DFT results

crystal & case & functional & remark & result \\
\hline
amorphous In$_{2}$O$_{3}$ (a-In$_{2}$O$_{3}$) & In atom (with a share of the trapped electrons; neighbours O at 2.13, 2.23, 2.27 and 2.31 Å; nearest metal In at 2.85 Å; 1.89 Å from the defect) at an O vacancy holding one H (charge -1; as H on metal; the missing O was bonded to 3 In; nearest metals In at 1.7 Å, In at 1.9 Å, In at 2.2 Å, In at 3.3 Å and In at 3.7 Å) & LAK on r2SCAN geometries & such values missed their lab check, which had only other elements; a learned potential made the glass; the structure isn't a minimum in HSE06; it may ionize in a larger cell; metals trap two of the electrons, and in HSE06 such forms are almost never as stable as charge +1 & ¹¹⁵In quadrupolar coupling constant C_Q 215 MHz; EFG asymmetry parameter η 0.71 \\
amorphous In-Ga-Zn-O (In:Ga:Zn = 2:3:1) & In atom (bonded to 5 O; 3.98 Å from the defect) at an O vacancy (charge 0; the missing O was bonded to 3 In and 1 Ga; nearest metals In at 1.7 Å, In at 2.3 Å, Ga at 2.5 Å, Ga at 2.8 Å and In at 2.8 Å) & HSE06 on r2SCAN geometries & such values missed their lab check, which had only other elements; a learned potential made the glass & ¹¹⁵In quadrupolar coupling constant C_Q 198 MHz \\
amorphous In-Ga-Zn-O (In:Ga:Zn = 2:1:3) & In atom (bonded to 6 O at 2.06 to 2.47 Å), quenched structure 6, no defects & r2SCAN with semicore states & such values missed their lab check, which had only other elements; a learned potential made the glass; the sign means little, as η is near 1 & ¹¹⁵In quadrupolar coupling constant C_Q 399 MHz \\
amorphous ternary oxide containing indium and zinc in a mole ratio of 2 to 1 & In atom (bonded to 6 O at 2.11 to 2.33 Å), quenched structure 4, no defects & r2SCAN with semicore states & such values missed their lab check, which had only other elements; a learned potential made the glass & ¹¹⁵In quadrupolar coupling constant C_Q 91 MHz \\